With hybrid DFT (HSE06), we obtain for calcium lead uranium oxide (Ca2PbUO6) in R3 a computed direct band gap of 3.13 eV, a computed band gap in the presence of spin-orbit coupling of 2.90 eV and a computed smallest direct gap including spin–orbit coupling (SOC) of 2.91 eV.